Calculated properties

Compound	Symmetry	Theory	Density of states within about 0.4 eV of the Fermi level [states/eV per atom]
hexagonal ZrRu₆P₄	P-6m2	r²SCAN	0.355